Calculated properties

orthorhombic barium sulphate (space group No. 63)
functional: r2SCAN
magnetic moment: 0.00 μ_B/atom

CuRuO5 (space group P-1)
functional: r²SCAN+rVV10
largest site-resolved magnetic moment: 1.01 μ_B
spontaneous magnetization: 0.24 T
unsigned degree of spin polarisation at EF: 99 %

triclinic PtWCl6 (space group No. 2)
functional: r²SCAN+rVV10
largest site-resolved magnetic moment: 1.07 μ_B
spontaneous magnetization: 0.00 T
energy by which FM order is favored over the best competing order: -8 meV per magnetic atom

orthorhombic SrCu2F6 (space group No. 31)
functional: r2SCAN
largest site-resolved magnetic moment: 0.74 μ_B
spontaneous magnetization: 0.00 T
energy by which FM order is favored over the best competing order: -40 meV per magnetic atom